MACE-MPA-0 (machine-learned potential) predicts that CdIr$_2$Sn$_2$ (P$\bar{3}$m1, No. 164) has a stiffness matrix element C44 of 41.19 GPa, a ν$_H$ of 0.338, a v$_L$ (polycrystal) of 3.717 km/s, a S-wave velocity of the polycrystalline material of 1.840 km/s and a θ$_D$^el of 226.8 K.

SevenNet-0 (machine-learned potential) predicts that KLiPtF6 (P312) has a stiffness matrix element C44 of 13.96 GPa, a ν$_H$ of 0.310, a v$_L$ (polycrystal) of 3.274 km/s, a S-wave velocity of the polycrystalline material of 1.719 km/s and a θ$_D$^el of 227.2 K.